[transition-state theory on HSE06-D3(BJ)//r²SCAN+rVV10] alpha-cristobalite SiO2 (101) surface bearing 4.9 F per square nanometre, ligand transfer F* + PCl3 → Cl* + PFCl2, which hands Cl to a top Si atom (originally bonded to 3 O and 1 F), 1.63 nm² slab cell (remark: r2SCAN+rVV10 missed its lab check on barriers): common logarithm of the reaction frequency per free site in s⁻¹ at 150 °C, gas supplied at 1 Torr = -22.0, common logarithm of the reaction frequency per free site in s⁻¹ at 250 °C, gas supplied at 1 Torr = -17.6, common logarithm of the reaction frequency per free site in s⁻¹ at 350 °C, gas supplied at 1 Torr = -14.5, log10(k/s⁻¹) from the adsorbed state at 150 °C = -15.0, log10(k/s⁻¹) from the adsorbed state at 250 °C = -9.9, log10(k/s⁻¹) from the adsorbed state at 350 °C = -6.4